{"compound": "polar orthorhombic (Pca21) HfO2 with Nb on 6.25% of the cation sites and N on 3.12% of the anion sites", "system": "stress-free, one quasi-random Hf30Nb2O62N2 cell, uniform polarization reversal through the tetragonal structure", "method": "LDA", "remark": "not checked against measurements; the tetragonal structure is distorted", "switching barrier [meV per formula unit]": 75.5, "energy of the reversed state relative to the start, with the dopants left in place [meV per formula unit]": -3.3, "spontaneous polarization (half the charge switched along c) [μC/cm²]": 56.7}
{"compound": "polar o-Hf₀.₅Zr₀.₅O₂ with 6.25% of the cations replaced by Y and 1.56% of the O sites left vacant as compensation", "system": "(111) film at -2% biaxial strain, one quasi-random Hf15Zr15Y2O63 cell, uniform polarization reversal with oxygen crossing the cation planes, through Pbcm", "method": "r²SCAN", "remark": "not checked against measurements", "switching barrier [meV per formula unit]": 146.0, "energy of the reversed state relative to the start, with the dopants left in place [meV per formula unit]": 9.9, "spontaneous polarization (half the charge switched along c) [μC/cm²]": 66.6}
{"compound": "wurtzite AlN with Y on 16.7% of the cation sites", "system": "(0001) film at +1% biaxial strain, one quasi-random Al40Y8N48 cell, lowest unconstrained path found for polarization reversal in 48 formula units", "method": "PBEsol", "remark": "not checked against measurements", "switching barrier [meV per formula unit]": 60.4}
{"compound": "Ga-doped wurtzite Al₀.₇₅Sc₀.₂₅N with Ga on 8.33% of cation sites", "system": "(0001) film at +1% biaxial strain, one quasi-random Al32Sc12Ga4N48 cell, lowest unconstrained path found for polarization reversal in 48 formula units", "method": "LDA", "remark": "not checked against measurements", "switching barrier [meV per formula unit]": 69.6}
{"compound": "wurtzite Al₀.₇₅Sc₀.₂₅N doped with Si (6.25% of cation sites), charge-compensated by cation vacancies (2.08% of cation sites)", "system": "stress-free, one quasi-random Al32Sc12Si3N48 cell, uniform polarization reversal through the layered hexagonal structure", "method": "r²SCAN", "remark": "not checked against measurements", "switching barrier [meV per formula unit]": 148.1, "energy of the reversed state relative to the start, with the dopants left in place [meV per formula unit]": -0.6, "spontaneous polarization (half the charge switched along c) [μC/cm²]": 117.0}
{"compound": "polar orthorhombic (Pca21) ZrO2 with La on 6.25% of the cation sites and Ta on 6.25% of the cation sites", "system": "stress-free, one quasi-random Zr28La2Ta2O64 cell, lowest unconstrained path found for polarization reversal in 32 formula units", "method": "r2SCAN+rVV10", "remark": "not checked against measurements; its saddle is one of uniform reversal", "switching barrier [meV per formula unit]": 23.3}
{"compound": "Pca2_1 HfO₂:(La,Al) with 6.25% La and 6.25% Al on the cation sublattice and 3.12% charge-compensating V_O on the O sublattice", "system": "stress-free, one quasi-random Hf28La2Al2O62 cell, uniform polarization reversal with the polar and spacer layers swapping roles", "method": "HSE06 on r2SCAN+rVV10 geometries", "remark": "not checked against measurements; the polar phase is strongly distorted; includes an atom's hop to another site", "switching barrier [meV per formula unit]": 25.8}
{"compound": "polar Pca2₁ phase of ZrO₂ with 6.25 cat.% Y and 6.25 cat.% Nb", "system": "(001) film at -2% biaxial strain, one quasi-random Zr28Y2Nb2O64 cell, uniform polarization reversal with the polar and spacer layers swapping roles", "method": "r2SCAN+rVV10", "remark": "not checked against measurements", "switching barrier [meV per formula unit]": 38.8, "energy of the reversed state relative to the start, with the dopants left in place [meV per formula unit]": -1.6, "spontaneous polarization (half the charge switched along c) [μC/cm²]": 60.2}
{"compound": "polar o-ZrO₂ with 6.25% of the cations replaced by Si", "system": "(001) film at -1% biaxial strain, one quasi-random Zr30Si2O64 cell, uniform polarization reversal with the polar and spacer layers swapping roles", "method": "LDA", "remark": "not checked against measurements", "switching barrier [meV per formula unit]": 9.8, "energy of the reversed state relative to the start, with the dopants left in place [meV per formula unit]": 0.0, "spontaneous polarization (half the charge switched along c) [μC/cm²]": 46.3}
{"compound": "wurtzite GaN co-doped with Zn (4.17% of cation sites) and Hf (4.17% of cation sites)", "system": "stress-free, one quasi-random Ga44Zn2Hf2N48 cell, uniform polarization reversal through the layered hexagonal structure", "method": "r²SCAN", "remark": "not checked against measurements", "switching barrier [meV per formula unit]": 435.3, "energy of the reversed state relative to the start, with the dopants left in place [meV per formula unit]": 1.2, "spontaneous polarization (half the charge switched along c) [μC/cm²]": 131.1}
{"compound": "polar o-Hf₀.₅Zr₀.₅O₂ with 6.25% of the cations replaced by Ga and 1.56% of the O sites left vacant as compensation", "system": "(111) film at +2% biaxial strain, one quasi-random Hf15Zr15Ga2O63 cell, lowest unconstrained path found for polarization reversal in 32 formula units", "method": "r²SCAN", "remark": "not checked against measurements; its saddle is one of uniform reversal", "switching barrier [meV per formula unit]": 23.3}
{"compound": "Y-doped wurtzite Al₀.₆₇Sc₀.₃₃N with Y on 8.33% of cation sites", "system": "(0001) film at +3% biaxial strain, one quasi-random Al28Sc16Y4N48 cell, uniform polarization reversal through the layered hexagonal structure", "method": "LDA", "remark": "not checked against measurements", "switching barrier [meV per formula unit]": 40.1, "energy of the reversed state relative to the start, with the dopants left in place [meV per formula unit]": 4.1}
{"compound": "wurtzite-type GaN", "system": "(0001) film at +2% biaxial strain, lowest unconstrained path found for polarization reversal in 48 formula units", "method": "PBEsol", "remark": "not checked against measurements", "switching barrier [meV per formula unit]": 107.8}
{"compound": "Pca2_1 ZrO₂:(Y,Ti) with 12.5% Y and 6.25% Ti on the cation sublattice and 3.12% charge-compensating V_O on the O sublattice", "system": "stress-free, one quasi-random Zr26Y4Ti2O62 cell, lowest unconstrained path found for polarization reversal in 32 formula units", "method": "LDA", "remark": "not checked against measurements; the polar phase is strongly distorted", "switching barrier [meV per formula unit]": 56.4}
{"compound": "wurtzite GaN co-doped with Zn (4.17% of cation sites) and Ta (2.08% of cation sites)", "system": "stress-free, one quasi-random Ga45Zn2TaN48 cell, lowest unconstrained path found for polarization reversal in 48 formula units", "method": "r2SCAN+rVV10", "remark": "not checked against measurements", "switching barrier [meV per formula unit]": 116.5}
{"compound": "polar o-HfO₂ with 3.12% of the cations replaced by Sr and 1.56% of the O sites left vacant as compensation", "system": "(001) film at -2% biaxial strain, one quasi-random Hf31SrO63 cell, lowest unconstrained path found for polarization reversal in 32 formula units", "method": "r2SCAN+rVV10", "remark": "not checked against measurements; the path passes a structure below both polar states", "switching barrier [meV per formula unit]": 30.0}
{"compound": "wurtzite AlN with Mg on 25% of the cation sites and Hf on 25% of the cation sites", "system": "stress-free, one quasi-random Al24Mg12Hf12N48 cell, lowest unconstrained path found for polarization reversal in 48 formula units", "method": "r2SCAN+rVV10", "remark": "not checked against measurements", "switching barrier [meV per formula unit]": 28.8}
{"compound": "wurtzite AlN with Gd on 41.7% of the cation sites", "system": "stress-free, one quasi-random Al28Gd20N48 cell, lowest unconstrained path found for polarization reversal in 48 formula units", "method": "r2SCAN+rVV10", "remark": "not checked against measurements", "switching barrier [meV per formula unit]": 32.6}
{"compound": "wurtzite GaN with Ti on 12.5% of the cation sites and compensating vacancies on 4.17% of the cation sites", "system": "stress-free, one quasi-random Ga40Ti6N48 cell, lowest unconstrained path found for polarization reversal in 48 formula units", "method": "PBEsol", "remark": "not checked against measurements", "switching barrier [meV per formula unit]": 100.2}
{"compound": "polar orthorhombic (Pca21) Hf0.5Zr0.5O2 with La on 12.5% of the cation sites, Ti on 6.25% of the cation sites and compensating vacancies on 3.12% of the O sites", "system": "stress-free, one quasi-random Hf13Zr13La4Ti2O62 cell, uniform polarization reversal with oxygen crossing the cation planes, through Pbcm", "method": "PBEsol", "remark": "not checked against measurements; includes an atom's hop to another site", "switching barrier [meV per formula unit]": 175.7, "energy of the reversed state relative to the start, with the dopants left in place [meV per formula unit]": 16.7, "spontaneous polarization (half the charge switched along c) [μC/cm²]": 75.0}
{"compound": "Pca2_1 HfO₂:(Al,Ti) with 6.25% Al and 3.12% Ti on the cation sublattice and 1.56% charge-compensating V_O on the O sublattice", "system": "stress-free, one quasi-random Hf29Al2TiO63 cell, uniform polarization reversal with the polar and spacer layers swapping roles", "method": "r2SCAN+rVV10", "remark": "not checked against measurements", "switching barrier [meV per formula unit]": 66.5, "energy of the reversed state relative to the start, with the dopants left in place [meV per formula unit]": 19.8, "spontaneous polarization (half the charge switched along c) [μC/cm²]": 43.5}
{"compound": "polar o-Hf₀.₅Zr₀.₅O₂ with 3.12% of the cations replaced by Mg and 1.56% of the O sites left vacant as compensation", "system": "(111) film at -2% biaxial strain, one quasi-random Zr16Hf15MgO63 cell, uniform polarization reversal with oxygen crossing the cation planes, through Pbcm", "method": "r²SCAN", "remark": "not checked against measurements", "switching barrier [meV per formula unit]": 142.5, "energy of the reversed state relative to the start, with the dopants left in place [meV per formula unit]": 1.9, "spontaneous polarization (half the charge switched along c) [μC/cm²]": 66.1}
{"compound": "wurtzite GaN co-doped with Zn (12.5% of cation sites) and Zr (12.5% of cation sites)", "system": "stress-free, one quasi-random Ga36Zn6Zr6N48 cell, uniform polarization reversal through the layered hexagonal structure", "method": "PBEsol", "remark": "not checked against measurements", "switching barrier [meV per formula unit]": 291.9, "energy of the reversed state relative to the start, with the dopants left in place [meV per formula unit]": -4.0, "spontaneous polarization (half the charge switched along c) [μC/cm²]": 123.3}
{"compound": "ferroelectric orthorhombic phase of ZrO₂ with 12.5% Ce on cation sites, the dopants in a cluster of adjacent sites", "system": "stress-free, Zr28Ce4O64 cell, uniform polarization reversal with the polar and spacer layers swapping roles", "method": "PBEsol", "remark": "not checked against measurements", "switching barrier [meV per formula unit]": 19.7, "energy of the reversed state relative to the start, with the dopants left in place [meV per formula unit]": 6.8, "spontaneous polarization (half the charge switched along c) [μC/cm²]": 45.8}
{"compound": "polar orthorhombic (Pca21) HfO2 with Si on 3.12% of the cation sites", "system": "stress-free, one quasi-random Hf31SiO64 cell, uniform polarization reversal with oxygen crossing the cation planes, through Pbcm", "method": "r2SCAN+rVV10", "remark": "not checked against measurements", "switching barrier [meV per formula unit]": 180.1, "energy of the reversed state relative to the start, with the dopants left in place [meV per formula unit]": 0.1, "spontaneous polarization (half the charge switched along c) [μC/cm²]": 73.3}
{"compound": "polar Pca2₁ phase of ZrO₂ with 3.12 cat.% Y and 3.12 cat.% Ta", "system": "stress-free, one quasi-random Zr30YTaO64 cell, uniform polarization reversal through the tetragonal structure", "method": "r²SCAN", "remark": "not checked against measurements", "switching barrier [meV per formula unit]": 37.6, "energy of the reversed state relative to the start, with the dopants left in place [meV per formula unit]": -1.8, "spontaneous polarization (half the charge switched along c) [μC/cm²]": 51.2}
{"compound": "wurtzite GaN with Be on 6.25% of the cation sites and compensating vacancies on 2.08% of the N sites", "system": "stress-free, one quasi-random Ga45Be3N47 cell, uniform polarization reversal through the layered hexagonal structure", "method": "r2SCAN+rVV10", "remark": "not checked against measurements", "switching barrier [meV per formula unit]": 446.6, "energy of the reversed state relative to the start, with the dopants left in place [meV per formula unit]": 19.5, "spontaneous polarization (half the charge switched along c) [μC/cm²]": 133.2}
{"compound": "wurtzite GaN with Sc on 58.3% of the cation sites", "system": "stress-free, one quasi-random Sc28Ga20N48 cell, lowest unconstrained path found for polarization reversal in 48 formula units", "method": "r2SCAN+rVV10", "remark": "not checked against measurements", "switching barrier [meV per formula unit]": 24.0}
{"compound": "wurtzite GaN with Sc on 50% of the cation sites, with the dopants filling whole columns along c", "system": "stress-free, Ga24Sc24N48 cell, uniform polarization reversal through the layered hexagonal structure", "method": "LDA", "remark": "not checked against measurements", "switching barrier [meV per formula unit]": 62.3, "energy of the reversed state relative to the start, with the dopants left in place [meV per formula unit]": -0.1}
{"compound": "polar orthorhombic (Pca21) Hf0.5Zr0.5O2 with Ba on 3.12% of the cation sites and compensating vacancies on 1.56% of the O sites", "system": "stress-free, one quasi-random Zr16Hf15BaO63 cell, lowest unconstrained path found for polarization reversal in 32 formula units", "method": "LDA", "remark": "not checked against measurements", "switching barrier [meV per formula unit]": 50.8}
{"compound": "HfO₂ in space group Pca2₁ (No. 29)", "system": "(001) film at +2% biaxial strain, uniform polarization reversal through the tetragonal structure", "method": "r2SCAN+rVV10", "remark": "not checked against measurements; the tetragonal structure is no minimum here, so the path may pass by others", "switching barrier [meV per formula unit]": 84.6, "spontaneous polarization (half the charge switched along c) [μC/cm²]": 46.4}
{"compound": "polar orthorhombic (Pca21) Hf0.5Zr0.5O2 with B on 6.25% of the cation sites and compensating vacancies on 1.56% of the O sites", "system": "stress-free, one quasi-random Hf15Zr15B2O63 cell, uniform polarization reversal with oxygen crossing the cation planes, through Pbcm", "method": "LDA", "remark": "not checked against measurements", "switching barrier [meV per formula unit]": 237.1, "energy of the reversed state relative to the start, with the dopants left in place [meV per formula unit]": 19.2, "spontaneous polarization (half the charge switched along c) [μC/cm²]": 75.1}